DFT results

| crystal | system | functional | remark | result |
|---|---|---|---|---|
| α-cristobalite SiO2(101) with 4.9 single silanols per nm² | F atom (in a molecule with no bond to the surface; bonded to C; one of 6 alike) of intact adsorbed hexafluoroacetylacetone (enol), coverage 0.61 per nm² | r²SCAN ΔSCF on r²SCAN+rVV10 geometries | its lab check passed, but had no case like this | F 1s XPS binding energy referred to the vacuum level of the surface before adsorption and calibrated to a single measured peak 694.49 eV |
| Ru(0001)-p(2×2)-O (θ = 1/4, hcp sites) | F atom (bonded to Ta; one of 4 alike) of intact adsorbed TaF5, surface coverage 0.99 nm⁻² | RPBE ΔSCF on r²SCAN+rVV10 geometries | its lab check passed, but had no case like this | F 1s BE (vs. E$_F$, one-point calibration to experiment) 684.48 eV |